At the DFT-HSE06 level, L10 PtV (+3% (100) biaxial strain) shows a density of states N(E) averaged over approximately EF ± 0.2 eV of 0.455 states/eV per atom, an average vF of 6.693 10⁵ m/s, an E(ε) − E(0) of 47.92 meV/atom and an average in-plane stress (tensile positive) of 17.35 GPa.
At the DFT-HSE06 level, La2MoWN6 (Pm) shows an average volume per atom of 13.0 Å3/atom.
According to r2SCAN+D3(BJ), AsOF (Pna21) (+3% [001] uniaxial strain) has an average volume per atom of 16.9 Å3/atom.
According to DFT-r2SCAN, CaLaPd (Cmcm) has a lowest optical-branch frequency at the BZ center (negative for an imaginary mode) of 43.61 1/cm.
At the DFT-r2SCAN level, BiAu3Te4 (C2/m) (in the Ag3BiTe4 lattice) shows a theoretical E_gap of 0.00 eV.
At the vdW-DF3-opt1 level, Si3Te4 (R-3m) shows an average volume per atom of 25.5 Å3/atom.
According to mBEEF, Ba2IrCu (R3m) (+1.5% biaxial strain in the (0001) plane) has a density of states N(E) averaged over approximately EF ± 0.2 eV of 0.458 states/eV per atom, an average vF of 2.748 10⁵ m/s, an E(ε) − E(0) of 3.144 meV/atom and an average in-plane stress (tensile positive) of 1.280 GPa.
At the DFT-r2SCAN level, Al5P4Sb (Imm2) shows a lowest optical-branch frequency at the BZ center (negative for an imaginary mode) of 76.31 1/cm, a direction-averaged lattice contribution to the thermal conductivity at 300 K of 32.77 W m⁻¹ K⁻¹ and an average lattice thermal conductivity of the isotopically pure crystal at 300 K of 33.10 W m⁻¹ K⁻¹.
According to DFT-r2SCAN, MoAl2Sr3O9 (P-3m1) has a hole effective mass (harmonic mean over directions) of 1.129 m₀.
At the r2SCAN+rVV10 level, Bi4SeTe5 (R-3m) shows a lowest optical-branch frequency at the BZ center (negative for an imaginary mode) of 15.13 1/cm.
At the DFT-HSE06 level, ZnZr5 (P-62m) shows a single-crystal elastic constant C33 of 171.1 GPa, a single-crystal elastic constant C44 of 48.73 GPa, a polycrystalline Poisson's ratio ν (Hill average) of 0.270, a polycrystalline longitudinal elastic wave velocity vl of 4.976 km s⁻¹, an isotropic aggregate VS of 2.792 km s⁻¹ and a Debye characteristic temperature from elastic data of 330.2 K.
According to PET-MAD-S 1.6 (machine-learned potential), Ga3InAs3N (Pm) (+3.6% [001] uniaxial strain) has a lowest optical-branch frequency at the BZ center (negative for an imaginary mode) of 62.22 1/cm.